Calculated properties

orthorhombic LaY₃Bi₄ (No. 65) by r2SCAN+rVV10 -> shortest Y–Bi bond length 3.13 angstrom, shortest La–Bi bond length 3.24 angstrom
Cu3Al14S24 (Cm) by r2SCAN meta-GGA -> bulk modulus of elasticity 89.9 GPa